Computed values

| formula | case | method | remark | ground-state q_Bader(Ru) [e] | q_Bader(Ru) with the core hole (hole charge included) [e] |
|---|---|---|---|---|---|
| uncovered (0001) face of ruthenium | surface Ru atom (bonded to 9 Ru, and to B of the adsorbate; level with the adsorbate-free surface's top heavy atom) beside reacted BCl3 (split into BCl2 (on Ru) and Cl (on Ru)), adsorption density 0.99 nm⁻² | r2SCAN on r2SCAN+rVV10 geometries | other products may be lower | -0.06 | -0.38 |
| bare RuAl(110) | surface Ru atom (bonded to 6 Al and 4 Ru, and to C of the adsorbate; 0.1 Å above the adsorbate-free surface's top heavy atom) beside intact adsorbed CO, coverage 1.00 per nm² | r2SCAN on r2SCAN+rVV10 geometries | - | -1.50 | -1.44 |